monoclinic HfO2 (P21/c), Al on Hf's site next to Sc on Hf's site, charge -1, spin 1/2, about C1 symmetry, nucleus: Sc with 7 O at 2.04 to 2.76 Å, part of the defect, 2.76 Å from the atom with the most spin | DD-PBE0 on HSE06 geometries (remark: this charge is never the stable one) | site spin magnetisation (Voronoi-cell integration): 0.006 electrons